Calculated properties

According to PBE0-D3(BJ)/SMD//B3LYP-D4 with no outer waters, the aqueous equilibrium [Mo(H2O)6]³⁺ + C2H4O7P2⁴⁻ ⇌ [Mo(C2H5O7P2)(OH)(H2O)3]⁻ + 2 H2O (ligand, in any protonation state: 1-hydroxyethane-1,1-diphosphonate) (remark: the same calculation in ωB97M-V/SMD missed its lab check; the method's mean absolute error on like measurements is 10.0 log units) has a log10 of the binding constant at 25 °C of 50.7.
According to r2SCAN-D4/SMD//B3LYP-D4 with 12 explicit outer waters, the reaction [Cu(H2O)4]⁺ + C6H18N4 ⇌ [Cu(C6H18N4)]⁺ + 4 H2O in water (ligand, in any protonation state: triethylenetetramine) (remark: the same calculation in ωB97M-V/SMD missed its lab check; the method's mean absolute error on like measurements is 2.9 log units) has a log10 of the binding constant at 25 °C of 16.4.